Compound	Space group	Case	Functional	⁶⁹Ga nuclear quadrupole coupling eQV_zz/h [MHz]	Integrated spin magnetization in the atom's Voronoi volume [electrons]
wurtzite GaN	P63mc	Al on Ga's site next to Mn on Ga's site, charge +1, spin 3/2, about C1 symmetry, nucleus: Ga with 4 N at 1.94 to 2.00 Å, 3.2 Å from the atom with the most spin	DD-PBE0 on HSE06 geometries	16.5	0.010
β-gallium(III) oxide	-	calcium-on-gallium substitution, charge 0, spin 1/2, on the Ga site with 6 O at a mean 2.00 Å, about C1 symmetry, nucleus: Ga with 6 O at 1.94 to 2.07 Å, 2.07 Å from the atom with the most spin	r2SCAN on HSE06 geometries	12.8	-0.006